DFT results

crystal; space group; theory; remark; formation energy [eV atom⁻¹]; measured
trigonal ordered InSe0.5S0.5; P-3m1; LDA; -; -0.56; -
trigonal TiTl2F6; P-3m1; PBEsol; -; -2.74; -
Pt8SiGe3; P4/mmm; r2SCAN+D3(BJ)-ATM; -; -0.52; -
rutile HfO2; -; PBEsol; -; -3.61; HfO2 (phase not stated): formation enthalpy = -273.6 kcal/mol (298.15 K, combustion calorimetry)
monoclinic Cd6S4TeSe; Cm; LAK; doubtful: it includes the strain energy of another functional's geometry; -0.67; -
cubic CdLi3; Fm-3m; r2SCAN+D3(BJ); doubtful: it includes the strain energy of another functional's geometry; -0.17; -
orthorhombic BeBrCl; Ima2; PBE+D3(BJ); -; -1.33; -
orthorhombic Ga2InP3; Cmc21; PBE+D3; doubtful: it includes the strain energy of another functional's geometry; -0.40; -